Calculated properties

GeSi in No. 44, (100) surface, 3.9 Å film, hydrogen-capped by GGA-PBEsol -> distance between the film's outermost nuclei other than H 1.953 Å, shortest distance between two atoms other than H 2.341 Å